Calculated properties

Formula & Case & Functional & Mean bond length from Ag to the ligand's amine N [Å] & Mean bond length from Ag to water [Å] & Number of hydrogen bonds donated to the outer waters & Number of hydrogen bonds accepted from the outer waters \\
\hline
[Ag(NH2OH)(H2O)2]+ in water & trigonal planar, singlet, ligand bound by 1 amine N, protonated at O on N; ligand, in any protonation state: hydroxylamine & B3LYP-D4/C-PCM with 12 explicit outer waters & 2.214 & 2.357 & 6 & 3 \\